CsAuZnTe2 (Cmme) | DFT (PBEsol) | calculated minimum direct band gap: 1.646 eV
rubidium strontium lead selenide (Rb2SrPb2Se4) (C2/m) | r2SCAN0 | calculated minimum direct band gap: 2.462 eV
boron monoselenide (BSe) (R-3m), +0.8% isotropic strain within the (0001) plane | PBEsol+D3 | calculated minimum direct band gap: 2.708 eV
barium strontium lead selenide (Ba2SrPbSe4) (P2/m), +2.25% equibiaxial strain in (001), other strain components zero | LDA (VWN) | calculated minimum direct band gap: 2.108 eV
K2NiF4-type dicalcium silicate | RS-DDH | calculated minimum direct band gap: 7.823 eV
beryllium mercury zinc selenide (BeHgZnSe3) (Imm2) | PBEsol+D3 | calculated minimum direct band gap: 0.821 eV
Be1 Cd1 Ge2 P4 (I-4) | hybrid DFT (HSE06) | calculated minimum direct band gap: 2.043 eV
scandium lead titanium oxide (Sc2PbTiO6) (R3) | DFT (PBEsol) | calculated minimum direct band gap: 2.658 eV
spinel zinc gallate (Fd-3m), -1.5% uniaxial strain parallel to [110] | DFT (r2SCAN) | calculated minimum direct band gap: 3.399 eV
ZrRhBi (F-43m) | RS-DDH | calculated minimum direct band gap: 1.471 eV
MgNaAgSnS4 (I-4) | DD-RSH-CAM | calculated minimum direct band gap: 3.332 eV
ZnS (P63mc), at 10 GPa | hybrid DFT (HSE06) | calculated minimum direct band gap: 3.904 eV [experimental value: ZnS (zincblende, F-43m) at ambient pressure: band gap = 3.68 eV (300 K)]
rubidium thallium iodide (Rb2TlI3) (Immm), +0.75% isotropic strain within the (001) plane | evGW0@r2SCAN | calculated minimum direct band gap: 5.711 eV
Al1 Li1 O4 Si1 (I-4) | hybrid DFT (HSE06) | calculated minimum direct band gap: 7.527 eV
Pb2Zn2Se3Te (Cm) | HSEsol | calculated minimum direct band gap: 1.552 eV | harmonic mean of the directional hole effective masses: 0.795 mₑ
SrZn2F6 (C2/m), -1.2% biaxial strain in the (001) plane | DD-r2SCANH | calculated minimum direct band gap: 11.06 eV